DFT results

Within PBEsol, ScGe2TaO6 (space group Fm-3m) is found to have a calculated E_gap of 1.71 eV. Within PBE0, cubic perovskite PbZrO3 is found to have a calculated minimum direct energy gap of 4.156 eV.